Compound	Space group	System	Functional	Remark	CBM effective mass [m_0]
Sc$_3$In$_2$AlN$_6$	C2/m	-	GLLB-SC	-	0.64
Sc2PbZrO6	P4/mmm	-	mBJ	-	0.46
Cs$_2$ClBr	P4/mmm	-1.5% (001) biaxial strain	PBEsol	doubtful	0.41
MgHfO3	P4mm	on the lattice of MgTiO3	SCAN	-	0.41